DFT results

Within r2SCAN + one-dimensional multiphonon theory with HSE06 coupling, Nb on the Hf site complexed with an O vacancy in monoclinic HfO2 (space group P21/c) (oxygen site having 4 hafnium neighbours, mean distance 2.20 Å, excess of spin-up over spin-down worth 1 μB at charge -2 and 2 μB at charge -3, charge -3 relaxed to a metastable form) (remark: one charge would lose its carrier to a band; such values missed their lab check badly, and real capture can be far faster) is found to have a direct multiphonon electron capture cross-section at 300 K, charge state -2 of 1.1e-23 cm².
Within r²SCAN, an O vacancy with added 2 F near the interface of amorphous Al2O3 on amorphous InGaZnO4 (2.5 Å into the amorphous InGaZnO4 from interface 2) (remark: one site in one model; not checked against measurements) is found to have an energy released on binding 2 free F atoms at constant charge 0 of 9.41 eV and an E_bind(2 F) referenced to free atoms, positive for binding, at EF = EC of a-InGaZnO4 of 9.41 eV.
the Σ51 (117)[1-10] symmetric tilt grain boundary in diamond-cubic Si was studied in r²SCAN (remark: not checked against measurements; may depend on the cell's size), where its grain boundary energy per unit area equals 0.630 J m⁻² and its BFV (boundary free volume per unit area) equals 0.30 angstrom.
Within r2SCAN with HSE06 band edges, P on the B site in cubic BAs is found to have a zero-phonon line energy E_ZPL for capture of an electron by the defect with charge +2 of 0.93 eV.